Calculated properties

Cu$_{3}$AgGe$_{4}$P$_{4}$S$_{4}$ (R3m) | PET-MAD-S 1.6 (machine-learned potential) | C44: 31.73 GPa | highest phonon frequency at q = 0 for the cell used in the calculation: 398.4 1/cm | enthalpy of mixing ΔH$_{mix}$ from the R3m end members CuGePS and AgGePS: 13.81 meV/atom | ν (Hill average): 0.310 | isotropic aggregate V$_{P}$: 5.127 km s⁻¹ | transverse sound velocity v$_{t}$ of the polycrystalline aggregate: 2.688 km s⁻¹
AgCuAl$_{2}$Te$_{4}$ (I$\bar{4}$2m) | LDA | C44: 29.85 GPa | ν (Hill average): 0.334 | isotropic aggregate V$_{P}$: 4.000 km s⁻¹ | transverse sound velocity v$_{t}$ of the polycrystalline aggregate: 1.996 km s⁻¹ | Debye temperature derived from elastic moduli: 221.3 K
CdZn$_{5}$Se$_{4}$Te$_{2}$ (P31m) | PBEsol | C44: 19.72 GPa | ν (Hill average): 0.317 | isotropic aggregate V$_{P}$: 3.998 km s⁻¹ | transverse sound velocity v$_{t}$ of the polycrystalline aggregate: 2.070 km s⁻¹ | Debye temperature derived from elastic moduli: 235.5 K
CoPdNi$_{2}$ (R3m) | PET-OMat-S (machine-learned potential) | C44: 66.18 GPa | ν (Hill average): 0.313 | isotropic aggregate V$_{P}$: 5.519 km s⁻¹ | transverse sound velocity v$_{t}$ of the polycrystalline aggregate: 2.879 km s⁻¹ | Debye temperature derived from elastic moduli: 417.7 K
Fe$_{2}$Te (P$\bar{3}$m1) | r²SCAN+rVV10 (remark: doubtful) | C44: 12.02 GPa | element-resolved orbital moment for the most magnetic element: 0.071 μ_B | ν (Hill average): 0.264
Sc$_{4}$ZrN$_{4}$ (I4/m) | PET-MAD-S 1.6 (machine-learned potential) | C44: 134.7 GPa | ν (Hill average): 0.182 | isotropic aggregate V$_{P}$: 8.685 km s⁻¹ | transverse sound velocity v$_{t}$ of the polycrystalline aggregate: 5.415 km s⁻¹ | Debye temperature derived from elastic moduli: 758.2 K
KZrTe$_{2}$ (R3m) | MACE-MPA-0 (machine-learned potential) | C44: 20.11 GPa | ν (Hill average): 0.277 | isotropic aggregate V$_{P}$: 3.276 km s⁻¹ | transverse sound velocity v$_{t}$ of the polycrystalline aggregate: 1.821 km s⁻¹ | Debye temperature derived from elastic moduli: 189.7 K
Ti$_{2}$Al$_{3}$ (P4/m) | PET-OMat-S (machine-learned potential) | C44: 104.8 GPa | ν (Hill average): 0.227 | isotropic aggregate V$_{P}$: 7.393 km s⁻¹ | transverse sound velocity v$_{t}$ of the polycrystalline aggregate: 4.394 km s⁻¹ | Debye temperature derived from elastic moduli: 574.2 K
Ba$_{2}$YS$_{3}$ (P$\bar{3}$m1) | PET-OMAD-S (machine-learned potential) | C44: 49.04 GPa | ν (Hill average): 0.267 | isotropic aggregate V$_{P}$: 4.731 km s⁻¹ | transverse sound velocity v$_{t}$ of the polycrystalline aggregate: 2.666 km s⁻¹ | Debye temperature derived from elastic moduli: 294.6 K
Ca2AuGa (P4/mmm) | PET-OMat-S (machine-learned potential) | C44: 30.86 GPa | ν (Hill average): 0.264 | isotropic aggregate V$_{P}$: 3.658 km s⁻¹ | transverse sound velocity v$_{t}$ of the polycrystalline aggregate: 2.073 km s⁻¹ | Debye temperature derived from elastic moduli: 236.4 K
K2NaNbO4 (I-4) | SevenNet-l3i5 (machine-learned potential) | C44: 20.46 GPa | ν (Hill average): 0.343 | isotropic aggregate V$_{P}$: 4.522 km s⁻¹ | transverse sound velocity v$_{t}$ of the polycrystalline aggregate: 2.211 km s⁻¹ | Debye temperature derived from elastic moduli: 271.7 K
PdAu$_{4}$Ag$_{4}$ (I4/mmm) | EAM (force field) | C44: 52.27 GPa | ν (Hill average): 0.384 | isotropic aggregate V$_{P}$: 3.548 km s⁻¹ | transverse sound velocity v$_{t}$ of the polycrystalline aggregate: 1.538 km s⁻¹ | Debye temperature derived from elastic moduli: 202.9 K
TiTaCo$_{2}$ (P4/mmm) | EAM (force field) | C44: 106.9 GPa | ν (Hill average): 0.359 | isotropic aggregate V$_{P}$: 4.472 km s⁻¹ | transverse sound velocity v$_{t}$ of the polycrystalline aggregate: 2.099 km s⁻¹ | Debye temperature derived from elastic moduli: 291.7 K
FrCuF$_{3}$ (I4/mcm) | vdW-DF2 | C44: 20.13 GPa | ν (Hill average): 0.287 | isotropic aggregate V$_{P}$: 2.905 km s⁻¹ | transverse sound velocity v$_{t}$ of the polycrystalline aggregate: 1.587 km s⁻¹ | Debye temperature derived from elastic moduli: 197.5 K
Co$_{3}$Pt$_{5}$ (P4/mmm) | MACE-MPA-0 (machine-learned potential) | C44: 118.4 GPa | ν (Hill average): 0.320 | isotropic aggregate V$_{P}$: 4.754 km s⁻¹ | transverse sound velocity v$_{t}$ of the polycrystalline aggregate: 2.448 km s⁻¹ | Debye temperature derived from elastic moduli: 337.8 K
Y$_{3}$Ni$_{2}$Zn (P4/mmm) | PET-OMat-S (machine-learned potential) | C44: 28.96 GPa | ν (Hill average): 0.309 | isotropic aggregate V$_{P}$: 4.380 km s⁻¹ | transverse sound velocity v$_{t}$ of the polycrystalline aggregate: 2.302 km s⁻¹ | Debye temperature derived from elastic moduli: 280.3 K